Simulation summary

K₆FeCl₈ (No. 71)
functional: r²SCAN+U+rVV10
ΔE_f: -2.02 eV/atom

C₆H₄ClNO₃ (No. 14)
functional: DFT-HSE06
calculated E_gap: 3.84 eV

C₆H₆ClN (No. 14)
functional: DFT-HSE06
calculated E_gap: 5.17 eV

Cs₃BeF₅ (No. 140)
functional: DFT-r2SCAN
in-plane (ab) hole effective mass: 2.3 m_0
hole effective mass along c: 4.0 m_0

CaIn₂Sn₆ (No. 12)
functional: DFT-r2SCAN
400–700 nm absorption cross section per volume of a sphere in water in the small-particle limit: 7.4 μm²/μm³
700–1350 nm absorption cross section per volume of a sphere in water in the small-particle limit: 1.9 μm²/μm³

Rh2AgB (P-3m1)
functional: DFT-r2SCAN
modulus of elasticity in shear: 33.8 GPa
Young's modulus: 94.6 GPa
Poisson ratio: 0.40
density: 10.2 g cm⁻³
bulk modulus: 146 GPa
universal anisotropy: 1.2

Sc6BiSb2Se3 (C2/m)
functional: DFT-r2SCAN
N(E_F) with SOC: 0.50 per eV per atom

Sn4OSe3 (Pmn21), 119Sn Mössbauer spectrum
functional: r²SCAN+rVV10
mean isomer shift δ with respect to CaSnO₃ or SnO₂: 3.08 mm/s